First-principles data

Within PBEsol, magnesium telluromolybdate (P312, #149) is found to have a hole mass (harmonic mean over directions) of 1.204 m_e, an elastic constant C13 of 54.21 GPa, an elastic constant C33 of 135.4 GPa and an elastic constant C44 of 48.49 GPa.
Cs2K2ZnBi2 (R-3m, #166) was studied in r2SCAN, where its hole mass (harmonic mean over directions) equals 1.363 m_e.
Within r2SCAN, Mg2SnGeO6 (C2/m, #12) (remark: doubtful) is found to have a hole mass (harmonic mean over directions) of 1.968 m_e.
CaGeTe2 (R-3m, #166) was studied in LDA, where its hole mass (harmonic mean over directions) equals 0.628 m_e.
Within r2SCAN, Cs2RbBi3Te2SSe3 (P1, #1) (remark: doubtful) is found to have a hole mass (harmonic mean over directions) of 0.861 m_e.
Mg3Mn2HgS6 (P3m1, #156) was studied in vdW-DF (remark: not the ground state), where its hole mass (harmonic mean over directions) equals 0.702 m_e and its largest spin moment on one atom equals 4.509 μB.
Within r2SCAN+D4, BeZnCd2S4 (P-42m, #111) is found to have a hole mass (harmonic mean over directions) of 0.479 m_e and a highest zone-centre vibration of the computed cell of 472.3 cm⁻¹.
Within PBEsol, In4AlP4As (I-4m2, #119) is found to have a hole mass (harmonic mean over directions) of 0.143 m_e, a shear modulus (Hill average) of 33.00 GPa, a Young's modulus (Hill average) of 85.24 GPa, an elastic constant C11 of 120.2 GPa and an elastic constant C12 of 31.73 GPa.
Ca3HgF8 (Pm-3m, #221) was studied in r2SCAN, where its hole mass (harmonic mean over directions) equals 2.336 m_e, its shear modulus (Hill average) equals 37.41 GPa, its Young's modulus (Hill average) equals 99.13 GPa, its highest zone-centre vibration of the computed cell equals 399.7 cm⁻¹, its energy of mixing from CaF2 and HgF2 in the Fm-3m structure equals 1.718 meV/atom and its Poisson's ratio (Hill average) equals 0.325.
Cs2Li3AgCl4I2 (P1, #1) was studied in r2SCAN, where its hole mass (harmonic mean over directions) equals 1.953 m_e, its highest zone-centre vibration of the computed cell equals 480.7 cm⁻¹ and its energy of mixing from CsLi2Cl2I and CsAg2Cl2I in the P21/m structure equals 5.071 meV/atom.
Within mBJ, BaSrWMoO8 (I-4, #82) (remark: doubtful) is found to have a hole mass (harmonic mean over directions) of 3.158 m_e.
Mg2TaN3 (C2/c) was studied in PBEsol, where its hole mass (harmonic mean over directions) equals 0.594 m_e, its shear modulus (Hill average) equals 73.09 GPa, its Young's modulus (Hill average) equals 189.2 GPa, its Poisson's ratio (Hill average) equals 0.295 and its longitudinal speed of sound in a polycrystal equals 6.384 km/s.
Within r2SCAN, BaSrAs2 (P-6m2) is found to have a hole mass (harmonic mean over directions) of 0.731 m_e.
KGaSe2 (I4/mcm, #140) was studied in r2SCAN, where its hole mass (harmonic mean over directions) equals 0.785 m_e.
Ba3NiO4 (I4/mmm, #139) was studied in PBEsol (remark: doubtful), where its hole mass (harmonic mean over directions) equals 2.460 m_e.
Within LDA, In2GaAl2Sb5 (I-4m2, #119) is found to have a hole mass (harmonic mean over directions) of 0.073 m_e.
Within r2SCAN, KNa2PO3S (Cm) (remark: doubtful) is found to have a hole mass (harmonic mean over directions) of 3.764 m_e.
Within r2SCAN, InGa2Al2P5 (Cm, #8) is found to have a hole mass (harmonic mean over directions) of 0.435 m_e.
SrAl2Ge2O8 (P-3, #147) was studied in HSE06 (remark: doubtful), where its hole mass (harmonic mean over directions) equals 5.735 m_e.
Na2Sc2S3Te (C2, #5) was studied in TASK (remark: doubtful), where its hole mass (harmonic mean over directions) equals 2.028 m_e.
Sn2PbZnSeTe3 (Amm2, #38) was studied in HSE06 (remark: doubtful: the gap is so narrow that the bands may be inverted), where its hole mass (harmonic mean over directions) equals 0.089 m_e.
Ca3NSb (P6_3/mmc, #194) was studied in PBEsol, where its hole mass (harmonic mean over directions) equals 0.160 m_e, its shear modulus (Hill average) equals 21.20 GPa, its Young's modulus (Hill average) equals 54.58 GPa, its elastic constant C11 equals 93.09 GPa and its elastic constant C12 equals 21.40 GPa.
LiTl4Br3I2 (C2/m, #12) was studied in PBEsol, where its hole mass (harmonic mean over directions) equals 0.538 m_e, its shear modulus (Hill average) equals 6.72 GPa, its Young's modulus (Hill average) equals 17.42 GPa, its Poisson's ratio (Hill average) equals 0.297 and its longitudinal speed of sound in a polycrystal equals 1.920 km/s.
MgTiRhIn (F-43m, #216) was studied in LDA, where its hole mass (harmonic mean over directions) equals 0.923 m_e, its shear modulus (Hill average) equals 41.60 GPa, its Young's modulus (Hill average) equals 113.7 GPa, its elastic constant C11 equals 163.9 GPa and its elastic constant C12 equals 131.5 GPa.
BaCaPt2O6 (Amm2, #38) was studied in PBEsol, where its hole mass (harmonic mean over directions) equals 1.899 m_e, its shear modulus (Hill average) equals 61.15 GPa, its Young's modulus (Hill average) equals 161.8 GPa, its highest zone-centre vibration of the computed cell equals 660.7 cm⁻¹, its energy of mixing from CaPtO3 and BaPtO3 in the Cmcm structure equals 30.07 meV/atom and its Poisson's ratio (Hill average) equals 0.323.
Ga3Al2As4Sb (Cm) was studied in AK13, where its hole mass (harmonic mean over directions) equals 0.244 m_e.
Mg6HfO8 (Fm-3m, #225) was studied in r2SCAN (remark: doubtful), where its hole mass (harmonic mean over directions) equals 1.950 m_e.
CsAuCdSe2 (Cmme) was studied in PBEsol, where its hole mass (harmonic mean over directions) equals 0.601 m_e, its shear modulus (Hill average) equals 7.95 GPa, its Young's modulus (Hill average) equals 21.04 GPa, its Poisson's ratio (Hill average) equals 0.324 and its longitudinal speed of sound in a polycrystal equals 2.138 km/s.
Within LDA (VWN), LiYSTe (P3m1, #156) is found to have a hole mass (harmonic mean over directions) of 0.364 m_e.
Within AM05, MgHgZn2Se4 (I-42m, #121) is found to have a hole mass (harmonic mean over directions) of 0.242 m_e.
AcLaTl2SeS3 (Pm, #6) was studied in LAK, where its hole mass (harmonic mean over directions) equals 0.464 m_e.
Within LDA, ZnIn3PTe2Se2 (P1, #1) is found to have a hole mass (harmonic mean over directions) of 0.156 m_e.